Simulation summary

According to r2SCAN meta-GGA, intermetallic NbWPtCu (Pmm2) has a DOS near EF (about ±0.2 eV) of 0.646 states/eV per atom and an average Fermi velocity of 4.115 10⁵ m/s.
According to GGA-PBEsol, A15 AuTa3 (-2.4% uniaxial deformation along [110]) has a DOS near EF (about ±0.2 eV) of 1.409 states/eV per atom, a strain energy of 4.010 meV atom⁻¹ and a σ_uniaxial (tensile > 0) of -3.791 GPa.
According to GGA-PBEsol, NbVRu3Si2 (R3m) (+1% biaxial strain in the (0001) plane) has a DOS near EF (about ±0.2 eV) of 0.131 states/eV per atom, a strain energy of 3.636 meV atom⁻¹ and a mean in-plane stress σ∥ (positive = tensile) of 4.061 GPa.
At the HSE06 hybrid DFT level, Cu2Ti2GeSiSb2 (P-4m2) (fixed Zr2Cu2GeSiSb2 cell) shows a DOS near EF (about ±0.2 eV) of 0.234 states/eV per atom.